Calculated properties

compound	space group	system	method	vacuum work function [eV]
MgZr2Cu2	P4/mbm	(310) surface	r²SCAN	4.02
ZrAl3-type Pd3Tl (114)	-	-	r²SCAN	4.67
FeCo2B3 (130)	No. 62	-	r²SCAN	4.88
Ti2TcBe (110)	No. 123	-	r²SCAN	4.63
Y2AlSi2 (110)	No. 71	-	r²SCAN	3.83
cubic perovskite SrNbO3	Pm-3m	(211) surface	r²SCAN	2.93
RhIrSb (210)	No. 62	-	r²SCAN	4.72
monoclinic Ta6S (001)	-	-	r²SCAN	4.08
Pt2MnAl (114)	No. 139	-	r²SCAN	4.43
TlPb7 (110)	No. 225	-	r²SCAN	3.77
Zr3Sb2N2 (0001)	No. 166	-	r²SCAN	4.66
La5Si3 (0001)	No. 193	another termination	r²SCAN	2.14
Ni20GaGe2B6	Fm-3m	(311) surface, no spin	r²SCAN	4.86
LiCo2Ni6Ga9As2 (110)	No. 10	NM calculation	GGA-PBEsol	4.18
Zr2CN (10-10)	No. 194	-	r²SCAN	3.62
Zr5CN4	I4/m	(001) surface	r²SCAN	2.30